Computed values

Calculations on cubic NiNb3 (Pm-3n) with HSE06 yield a volume per atom of 16.1 Å^3/atom.
With r2SCAN, we obtain for trigonal Au2LaSrP2 (P-3m1) (uniaxial strain ∥ [11-20]: -1.2%) an average strain perpendicular to the loading direction of 0.372 %.